Simulation summary

Q: What does HSE06 hybrid DFT give for CoRh2Ru (P4/mmm, tetragonal)?
A: The near-Fermi-level density of states (DOS, window half-width ≈ 0.2 eV) is 0.575 states/eV per atom, the spin polarization near the Fermi level is -27.69 % and the maximum atom-resolved spin moment is 2.378 Bohr magnetons.

Task: estimate the HSE06 hybrid DFT result for InAuMgCa(110) surface (C2/m, monoclinic) (thickness t = 4.1 Å) (remark: doubtful).
Answer: near-Fermi-level density of states (DOS, window half-width ≈ 0.2 eV) 0.636 states/eV per atom